| formula | symmetry | functional | formation energy [eV/atom] |
|---|---|---|---|
| Al3B4N7 | R3m | DFT-r2SCAN | -1.12 |